Computed values

IrAl (CsCl prototype), Σ3 (112)[11̄0] symmetric tilt grain boundary, Zn on Al site, lowest-energy site, one solute atom per 0.88 nm² by r²SCAN -> distance between the zinc solute and its closest aluminum neighbor 2.57 Å, distance between the zinc solute and its closest iridium neighbor 2.60 Å, net Bader charge of the Zn solute 0.47 e, Voronoi volume of the Zn solute 14.2 Å3